Calculations on CaGeTe2 (space group P4/mmm, No. 123) with r2SCAN yield a C33 of 103.0 GPa, a C44 of 17.25 GPa, a Poisson's ratio (Voigt–Reuss–Hill average) of 0.236, an isotropic aggregate V_P of 4.034 km/s, an isotropic aggregate V_S of 2.372 km/s and a Θ_D (elastic) of 251.9 K.
With r2SCAN, we obtain for V2NbIr3 (space group P4/mmm, No. 123) a C33 of 448.3 GPa, a C44 of 148.0 GPa, a Poisson's ratio (Voigt–Reuss–Hill average) of 0.316, an isotropic aggregate V_P of 5.497 km/s, an isotropic aggregate V_S of 2.853 km/s and a Θ_D (elastic) of 391.2 K.
With HSE06+D3, we obtain for COSe (space group R3m) (on the lattice of COS) a C33 of 43.35 GPa, a C44 of 2.32 GPa and a Poisson's ratio (Voigt–Reuss–Hill average) of 0.286.
With PBEsol, we obtain for Cs4K2SbP (space group P-6m2, No. 187) a C33 of 23.22 GPa, a C44 of 5.26 GPa, a Poisson's ratio (Voigt–Reuss–Hill average) of 0.291, an isotropic aggregate V_P of 2.362 km/s, an isotropic aggregate V_S of 1.282 km/s and a Θ_D (elastic) of 120.2 K.
With PBEsol, we obtain for BeFeSi (space group I4mm, No. 107) a C33 of 460.1 GPa, a C44 of 227.1 GPa, a Poisson's ratio (Voigt–Reuss–Hill average) of 0.174, an isotropic aggregate V_P of 9.135 km/s, an isotropic aggregate V_S of 5.741 km/s and a Θ_D (elastic) of 886.9 K.
With r2SCAN, we obtain for TaRh2Al5 (space group I4/mmm, No. 139) a C33 of 254.9 GPa, a C44 of 109.4 GPa, a Poisson's ratio (Voigt–Reuss–Hill average) of 0.241, an isotropic aggregate V_P of 6.369 km/s, an isotropic aggregate V_S of 3.719 km/s and a Θ_D (elastic) of 501.8 K.
Calculations on NaInGa4Se8 (space group P-42m, No. 111) with PBEsol yield a C33 of 30.15 GPa, a C44 of 1.76 GPa, a Poisson's ratio (Voigt–Reuss–Hill average) of 0.369 and a directionally averaged hole effective mass (harmonic mean) of 1.000 m0.
With r2SCAN, we obtain for MgLu2SiO6 (space group R-3, No. 148) a C33 of 324.6 GPa, a C44 of 62.16 GPa, a Poisson's ratio (Voigt–Reuss–Hill average) of 0.301, an isotropic aggregate V_P of 5.731 km/s, an isotropic aggregate V_S of 3.056 km/s and a Θ_D (elastic) of 470.5 K.
Calculations on Ni6AlGaSi4 (space group P6/mmm) with r2SCAN yield a C33 of 365.1 GPa, a C44 of 78.29 GPa, a Poisson's ratio (Voigt–Reuss–Hill average) of 0.279, an isotropic aggregate V_P of 7.013 km/s, an isotropic aggregate V_S of 3.885 km/s and a Θ_D (elastic) of 549.7 K.
With PBEsol, we obtain for Na2AgAuTe2 (space group P-6m2) a C33 of 23.24 GPa, a C44 of 7.37 GPa, a Poisson's ratio (Voigt–Reuss–Hill average) of 0.335, an isotropic aggregate V_P of 2.784 km/s, an isotropic aggregate V_S of 1.386 km/s and a Θ_D (elastic) of 156.5 K.
Calculations on ZrNiAuSi2 (space group I-4m2, No. 119) with r2SCAN yield a C33 of 276.9 GPa, a C44 of 68.66 GPa, a Poisson's ratio (Voigt–Reuss–Hill average) of 0.329, an isotropic aggregate V_P of 5.394 km/s, an isotropic aggregate V_S of 2.722 km/s and a Θ_D (elastic) of 366.2 K.
Calculations on LaScCu2O4 (space group P-3m1, No. 164) with PBEsol yield a C33 of 273.1 GPa, a C44 of 11.36 GPa, a Poisson's ratio (Voigt–Reuss–Hill average) of 0.399, an isotropic aggregate V_P of 5.507 km/s, an isotropic aggregate V_S of 2.261 km/s and a Θ_D (elastic) of 307.1 K.